CH3 adsorbed on Mo(110) precovered with 2.3 (EtCp) per nm², 1.75 nm² cell / r2SCAN+rVV10//rev-vdW-DF2 (remark: the same calculation in rev-vdW-DF2 missed its lab check on clean surfaces; the clean surface's cell may differ in width) / change in adsorption energy relative to the clean surface (positive = weaker binding): 0.12 eV